| Crystal | Symmetry | System | Theory | Remark | Result |
|---|---|---|---|---|---|
| Mo solute at the (101̄3)[12̄10] symmetrical tilt grain boundary in hcp Ru | - | one solute atom per 0.67 nm² | DFT-PBEsol | only its sign in r2SCAN was checked against measurements | solute-induced change in the work of separation per solute atom in the Rice-Wang model, lowest-energy site on either fracture surface (negative = embrittling) 0.03 eV |
| Ge | Fd-3m | Frank partial of vacancy type, Burgers vector 1/3⟨111⟩, line along ⟨110⟩, fault plane (111), core structure: 5/7 ring, with every atom fourfold, dipole array with cores 17 Å apart | DFT-r2SCAN | not checked against measurements; the cell has little or no gap, so it may not be converged | minimum bond angle in the dislocation core 86 °; θ_max at the core 134 ° |
| wurtzite OZn | - | indium on the zinc site, charge +1, no free-carrier scattering, averaged over directions | HSE06 (partly with r2SCAN force constants) + T-matrix and Boltzmann transport | the same calculation in r2SCAN missed its lab check on dopants that give free carriers; the defect's scattering is probably a little low | defect concentration at which κ_latt(300 K) is 10% below its defect-free value 3.1e+19 per cm³; defect concentration at which κ_latt(300 K) is 50% below its defect-free value 5.5e+20 per cm³ |
| amorphous In-Ga oxide (In:Ga = 1:1) | - | In atom (neighbours O at 2.09, 2.15, 2.17 and 2.24 Å; H at 1.90 Å; nearest metal In at 3.21 Å; 1.9 Å from the defect) at an O vacancy holding one H (charge -1; as H on metal; the missing O was bonded to 4 In; nearest metals In at 2.1 Å, In at 2.3 Å, In at 2.3 Å, In at 2.6 Å and Ga at 3.1 Å) | LAK ΔSCF on r2SCAN geometries | not checked against measurements; a learned potential made the glass; it may ionize in a larger cell; metals trap two of the electrons, and in HSE06 such forms are almost never as stable as charge +1; without the cell's charged background, about 0.2 eV higher per unit of positive charge | In 3d chemical shift in binding energy, referenced to the average of all In sites in the defect-free film -0.05 eV |
| α-quartz SiO2 | P3221 | Mg on Si's site next to N on O's site, charge 0, spin 1/2, about C1 symmetry, nucleus: O with 1 Si at 1.56 Å and 1 Mg at 1.85 Å, 2.85 Å from the atom with the most spin | DFT-HSE06 | - | smallest-magnitude principal value of the ¹⁷O hyperfine tensor -0.20 MHz; intermediate-magnitude principal value of the ¹⁷O hyperfine tensor -0.35 MHz; ¹⁷O principal hyperfine coupling constant (largest in magnitude) -9.07 MHz; core-polarization contribution to the ¹⁷O isotropic hyperfine coupling constant 2.19 MHz |
| a-HfO₂ film on a-Al₂O₃ | - | interface 1 | TASK | one small model of the interface; the same calculation in HSE06 missed its lab check | valence band offset, EV(a-HfO₂) − EV(a-Al₂O₃) 0.10 eV; conduction band offset, EC(a-Al₂O₃) − EC(a-HfO₂) 0.70 eV |
| OH-terminated a-MoO₃ (4.1 OH/nm²) as a model for molybdenum native oxide | - | reaction O-H* + MoO2Cl2 → O-MoO2Cl* + HCl at a full inhibitor layer of 3-hexyne (bound by hexyne + H* → C6H11*; 2.7 per nm²), less one molecule per cell,, 1.46 nm² cell | r2SCAN+rVV10 | not checked against measurements; from a constrained structure, not a true saddle; one patch of a glass that a learned potential made; the products lie above the transition state | transition-state energy referenced to the reactants at infinite separation 0.00 eV; change in transition-state energy on inhibition, inhibited minus uninhibited, most favourable site on each surface -0.02 eV |
| gas-phase dissociation WF5(OEt) → WF5 + OEt | - | - | r2SCAN-D4//ωB97X-D3(BJ) | not checked against measurements; a structure keeps a stray imaginary mode | bond dissociation energy at 0 K 4.08 eV |
| zinc-blende GaP | F-43m | interstitial P, charge 0, spin 1/2, about Cs symmetry, nucleus: Ga with 4 P at 2.24 to 2.40 Å, 2.24 Å from the atom with the most spin | PBEsol on HSE06 geometries | - | Voronoi atomic spin population ρ 0.014 electrons |
| gaseous AlCl3(NH3)⁺ | - | doublet, cation of: amminetrichloroaluminium | ωB97X-D3(BJ) | - | largest Cl–Al–N bond angle 109 ° |
| bare W(110) surface | - | reaction HfCp(OMe)3 → C8H13HfO3* + H* (by C-H scission; HfCp(OMe)3 = (cyclopentadienyl)trimethoxohafnium) at a full inhibitor layer of butanethiol (bound by BuSH → C4H9* + S* + ½ H2; 2.7 per nm²), less one molecule per cell,, 1.48 nm² cell, gas at 10 Pa | transition-state theory on optB88-vdW//r2SCAN+rVV10 | not checked against measurements; assumes that the H is carried off; with estimated vibrations | lg(r_net / s⁻¹) per site, competing pathways excluded, T = 150 °C 4.1; lg(r_net / s⁻¹) per site, competing pathways excluded, T = 250 °C 3.8; lg(r_net / s⁻¹) per site, competing pathways excluded, T = 350 °C 2.3 |
| single Sn_Si defect 3.0 Å beneath the Si-terminated NiSi₂(111) surface | - | - | r2SCAN+rVV10 on rescaled rev-vdW-DF2 geometries | the same calculation in rev-vdW-DF2 missed its lab check on pure metals | E_sub (Sn replacing Si, solid α-Sn and solid Si references) 1.34 eV; E_seg (vs. equivalent site 4.6 Å deep, negative when this site is preferred) -0.06 eV |
| isolated neutral Y–Ru atom pair | - | lowest electronic state found, spin-unrestricted | scalar-relativistic r2SCAN | - | ⟨S²⟩ value at R = 1.3 Å 0.75; ⟨S²⟩ value at R = 1.4 Å 0.75; ⟨S²⟩ value at R = 1.5 Å 0.75; ⟨S²⟩ value at R = 1.6 Å 0.75; ⟨S²⟩ value at R = 1.8 Å 0.75; ⟨S²⟩ value at R = 2 Å 0.91 |
| the 180° domain wall on (010) in polar orthorhombic (Pca21) Hf0.750Ce0.250O2 | - | with the tetragonal pattern kept and the polar layers in register, one random arrangement of 216 sites | r2SCAN+rVV10 | - | a (single domain) 5.307 Å; lattice constant b (of a single domain) 5.129 Å; c-axis length of the single-domain crystal 5.171 Å |
| clean (001) surface of monoclinic WO₃ | - | ordered monolayer of the sulfonic acid C4H10O3S (R-SO3H → RSO3* + H*, R = butyl, H* on a surface anion) | rev-vdW-DF2 | not checked against measurements; a small difference, which magnifies errors; at one density or more, protons moved, so the layer isn't quite the equation's product | ΔE per added molecule (1.84 → 3.69 molecules/nm², ΔE < 0 favorable) -1.5 eV |
| intact Si–Si bond close to the Si₄O₅N₂/Si(001) interface | - | 0.1 Å into the amorphous Si4O5N2 from interface 2, total charge 0, reaction: Si-Si + H2 → Si-H + H-Si | RPBE | one path at one site in one model; more than one step, with one saddle converged; not checked against measurements | barrier for the forward reaction 1.94 eV; activation energy of the reverse reaction 0.86 eV |